According to r2SCAN, Ti4C3N [I4/mmm] has a modulus of elasticity in shear of 211 GPa and an E-modulus of 504 GPa.

At the r2SCAN level, La3AsS2 [I4/mmm] shows a modulus of elasticity in shear of 44 GPa and an E-modulus of 111 GPa.

According to r2SCAN, Ba4RhPd3 [P-3m1] has a modulus of elasticity in shear of 14 GPa and an E-modulus of 38 GPa.

According to r2SCAN, LiInO2 [Pmm2] has a modulus of elasticity in shear of 67 GPa and an E-modulus of 169 GPa.

At the r2SCAN level, Li2PbO3 [C2/m] shows a modulus of elasticity in shear of 40 GPa and an E-modulus of 103 GPa.

According to r2SCAN, Pt6SnSb [P4mm] has a modulus of elasticity in shear of 51 GPa and an E-modulus of 142 GPa.

According to r2SCAN, HgInGaSe2S2 [C2] has a modulus of elasticity in shear of 19 GPa and an E-modulus of 49 GPa.

According to r2SCAN, BaScO3 [Pm-3m] has a modulus of elasticity in shear of 49 GPa and an E-modulus of 131 GPa.

At the r2SCAN level, HfFe2Be3 [P6/mmm] shows a modulus of elasticity in shear of 83 GPa and an E-modulus of 208 GPa.

According to r2SCAN, Mn2Co2NiRhSn2 [P-4m2] has a modulus of elasticity in shear of 80 GPa and an E-modulus of 206 GPa.

At the r2SCAN level, Nb5VGe5 [I222] shows a modulus of elasticity in shear of 96 GPa and an E-modulus of 245 GPa.

According to r2SCAN+rVV10, Ra4Bi3 [I-43d] has a modulus of elasticity in shear of 12 GPa and an E-modulus of 31 GPa.

At the r2SCAN level, LuScMg4Rh4 [Amm2] shows a modulus of elasticity in shear of 33 GPa and an E-modulus of 90 GPa.

According to r2SCAN, Zr6Co5Bi6 [Pmm2] has a modulus of elasticity in shear of 61 GPa and an E-modulus of 156 GPa.

According to r2SCAN+rVV10, SrTm2Se4 [Pnma] has a modulus of elasticity in shear of 33 GPa and an E-modulus of 83 GPa.

At the r2SCAN level, W2N3 [Cm] shows a modulus of elasticity in shear of 197 GPa and an E-modulus of 481 GPa.

According to r2SCAN, Ca4Al6S13 [I-43m] has a modulus of elasticity in shear of 12 GPa and an E-modulus of 33 GPa.

According to r2SCAN+U, Cs3TlMo2(SO4)6 [P-3] has a modulus of elasticity in shear of 17 GPa and an E-modulus of 42 GPa.

According to r2SCAN, LiPrCo26Ni14Al4B12 [R3m] has a modulus of elasticity in shear of 99 GPa and an E-modulus of 256 GPa.

According to r2SCAN+rVV10, OsRe2I9 [P21/m] has a modulus of elasticity in shear of 8 GPa and an E-modulus of 21 GPa.

At the r2SCAN level, HgCd3Ge2Si2P8 [P-4] shows a modulus of elasticity in shear of 41 GPa and an E-modulus of 105 GPa.

According to r2SCAN, MgAlBO4 [Pnma] has a modulus of elasticity in shear of 122 GPa and an E-modulus of 299 GPa.

According to r2SCAN, LaNiGa2 [Cmcm] has a modulus of elasticity in shear of 34 GPa and an E-modulus of 91 GPa.

According to r2SCAN, Mg2Cu [Fddd] has a modulus of elasticity in shear of 33 GPa and an E-modulus of 83 GPa.

According to r2SCAN, ZrNbSi2SbSe [P4/nmm] has a modulus of elasticity in shear of 89 GPa and an E-modulus of 214 GPa.

At the r2SCAN level, NaTcO4 [Cmcm] shows a modulus of elasticity in shear of 12 GPa and an E-modulus of 31 GPa.

At the r2SCAN level, Mn2Cu2Sn3 [Pnma] shows a modulus of elasticity in shear of 44 GPa and an E-modulus of 110 GPa.

At the r2SCAN level, La3V2N6 [I4/mmm] shows a modulus of elasticity in shear of 88 GPa and an E-modulus of 223 GPa.

According to r2SCAN, TaZn2P3 [Cmc21] has a modulus of elasticity in shear of 24 GPa and an E-modulus of 66 GPa.

According to r2SCAN, MgBe2(PO4)2 [C2/c] has a modulus of elasticity in shear of 44 GPa and an E-modulus of 111 GPa.

According to r2SCAN+U, ZnV3O8 [C2/m] has a modulus of elasticity in shear of 44 GPa and an E-modulus of 117 GPa.

According to r2SCAN, KGaAl2Te4 [C2/c] has a modulus of elasticity in shear of 9 GPa and an E-modulus of 22 GPa.